formula; space group; method; ΔH_mix relative to CdO (Fm-3m) and SrO (Fm-3m) [meV atom⁻¹]
cubic SrCd₃O₄; Pm-3m, #221; DFT (LDA); 37.50